compound; symmetry; system; theory; remark; result
VN (vanadium nitride); P-6m2, no. 187; vacancy-mediated titanium diffusion, replacing vanadium, with a vanadium-site vacancy as its partner; RPBE on r2SCAN geometries; "not checked against measurements; activation energies built on it missed their lab check"; "E_m in the (001) plane 2.45 eV; upper bound on the 3D migration barrier 2.62 eV; E_saddle,max (solute hops) − E_min (solute–vacancy pair) 1.98 eV"
IrO2 (iridium oxide); P42/mnm, no. 136; vacancy-mediated molybdenum diffusion, replacing iridium, with an iridium-site vacancy as its partner; optB86b-vdW on r2SCAN geometries; "not checked against measurements; a lower path may be missing; activation energies built on it missed their lab check"; "3D migration barrier 5.23 eV; E_saddle,max (solute hops) − E_min (solute–vacancy pair) 4.77 eV"
TiAl3; I4/mmm; Os migration by the vacancy mechanism, starting from Os on Al's site and a vacancy of Al, whose lowest pair has Os moved to Ti's site; RPBE on r2SCAN geometries; "not checked against measurements; activation energies built on it missed their lab check"; "E_m in the (001) plane 1.51 eV; upper bound on the 3D migration barrier 1.87 eV; E_saddle,max (solute hops) − E_min (solute–vacancy pair) 1.51 eV"
Ta2C; P-3m1; Bi migration by the vacancy mechanism, on Ta's site, paired with a vacancy of Ta; optB86b-vdW on r2SCAN geometries; "not checked against measurements; activation energies built on it missed their lab check"; "E_m in the (001) plane 5.36 eV; upper bound on the 3D migration barrier 7.50 eV; E_saddle,max (solute hops) − E_min (solute–vacancy pair) 5.36 eV"
TiSi (titanium monosilicide); Pnma, no. 62; vacancy-mediated tungsten diffusion, Ti-site substitution plus Ti vacancy, b < c < a cell convention; RPBE on r2SCAN geometries; "not checked against measurements; activation energies built on it missed their lab check"; "migration barrier E_m (∥ [010]) 3.79 eV; upper bound on the 3D migration barrier 3.97 eV; E_saddle,max (solute hops) − E_min (solute–vacancy pair) 3.79 eV"
Mo3Al; Pm-3n; Cr migration by the vacancy mechanism, on Mo's site, paired with a vacancy of Mo; DFT (r2SCAN); "not checked against measurements; an upper bound; activation energies built on it missed their lab check"; "3D migration barrier 3.25 eV; E_saddle,max (solute hops) − E_min (solute–vacancy pair) 2.71 eV"
Zr; P63/mmc; Li migration by the interstitial mechanism; DFT (r2SCAN); "not checked against measurements; activation energies built on it missed their lab check"; "migration barrier E_m (∥ [001]) 0.19 eV; 3D migration barrier 0.39 eV"
diffusion of the pair of substitutional P and a vacancy on Si sites along the (103)[010] symmetric tilt grain boundary in C11b MoSi2; -; -; DFT (PBEsol); not checked against measurements; "ΔE_m ([010]) 1.70 eV; ΔE_m ([-301]) 2.12 eV; lowest-direction migration energy relative to bulk 0.88 eV; migration barrier in the easiest direction minus the bulk's, plus the segregation energy -0.51 eV"